Computed values

vdW-DF-cx run on InGa₂B₂Sb₅ [R3m, #160] (remark: doubtful: it includes the strain energy of another functional's geometry) finished: formation energy from the elements = 0.30 eV/atom
r²SCAN+rVV10 run on ZnTlInSnP₄ [I-4, #82] finished: formation energy from the elements = -0.17 eV/atom
DFT-LDA run on Ba₃SiSe₂S₂O [Cm, #8] finished: formation energy from the elements = -2.08 eV/atom
r²SCAN run on Ti3SnH [Pm-3m] finished: formation energy from the elements = -0.45 eV/atom
RPA@PBEsol run on TaFeIrAl [F-43m, #216] (remark: doubtful: it includes the strain energy of another functional's geometry) finished: formation energy from the elements = -0.56 eV/atom
r²SCAN run on TiO2(B) [C2/m] finished: formation energy from the elements = -3.37 eV/atom [expt.: TiO2 (tetragonal): formation enthalpy = -3.266 eV/atom (298 K)]
MACE-MPA-0 (machine-learned potential) run on MnNi₄ [Immm, #71] finished: formation energy from the elements = -0.03 eV/atom
MS0 run on Mo₂SSe₂Te [R3m, #160] (remark: doubtful: it includes the strain energy of another functional's geometry) finished: formation energy from the elements = -0.56 eV/atom
TM run on Sc₄Al₃ [P6/mmm, #191] finished: formation energy from the elements = -0.33 eV/atom
r²SCAN run on La2AuZn [Pm] finished: formation energy from the elements = -0.58 eV/atom
r²SCAN run on Hf₂ZrTiN₄ [Pmmm, #47] finished: formation energy from the elements = -1.90 eV/atom
PBEsol+D3(BJ) run on Sr₂Zn₂GeSn [P-6m2, #187] (remark: doubtful: it includes the strain energy of another functional's geometry) finished: formation energy from the elements = -0.53 eV/atom
DFT-LDA run on ScTeBr [C2/m, #12] finished: formation energy from the elements = -1.45 eV/atom
PET-OMAD-S (machine-learned potential) run on Pd3Ag [Pmm2] finished: formation energy from the elements = 0.01 eV/atom
PET-MAD-S 1.6 (machine-learned potential) run on In₆AlAs₆Sb [R3m, #160] finished: formation energy from the elements = -0.36 eV/atom
PET-OMat-S (machine-learned potential) run on Cs4PdPtH4 [Cmmm] finished: formation energy from the elements = -0.28 eV/atom
GGA-PBEsol run on In₄AlP₂Sb₃ [R3m, #160] finished: formation energy from the elements = -0.11 eV/atom
HSE run on BaMgSb [I4/mmm, #139] finished: formation energy from the elements = -0.85 eV/atom
GGA-PBEsol run on BaSrCdF₆ [Imm2, #44] finished: formation energy from the elements = -3.30 eV/atom
r²SCAN run on TiPtAuCu [I-4m2] finished: formation energy from the elements = -0.52 eV/atom
r²SCAN run on Cd5Hg3S8 [P3m1] finished: formation energy from the elements = -0.60 eV/atom
HSE run on Li2CaOTe [P4/mmm] finished: formation energy from the elements = -1.81 eV/atom
SCAN+rVV10 run on MoNiCu [P-6m2, #187] finished: formation energy from the elements = 0.07 eV/atom
OFR2 run on Cu2MgGeSe4 [I-42m] finished: formation energy from the elements = -0.51 eV/atom